Computed values

Calculations on Sn2S3Se (R-3m) with PET-OMAD-S (machine-learned potential) yield a bulk modulus of 39 GPa.
Calculations on a (110)-oriented surface of cubic CoCuAl (F-43m) (5.9 Å film) with PBE (remark: doubtful) yield a magnetic moment of 0.27 μB/atom.